Simulation summary

- Cu₂GaRuO₄ [P3̄m1]: DFT-r2SCAN electrons per atom (filled shells, Cu 3d) 9.6, band centre from the valence band top (filled shells, Cu 3d) -2.24 eV, electrons per atom (filled shells, Ga 4s) 0.5, band centre from the valence band top (filled shells, Ga 4s) -8.24 eV, electrons per atom (filled shells, Ga 4p) 0.7, band centre from the valence band top (filled shells, Ga 4p) -6.20 eV
- Tl₂CdMnF₆ [Fm3̄m]: r²SCAN+U electrons per atom (filled shells, Mn 3d) 5.1, band centre from the valence band top (filled shells, Mn 3d) -1.94 eV, electrons per atom (filled shells, F 2p) 5.7, band centre from the valence band top (filled shells, F 2p) -4.30 eV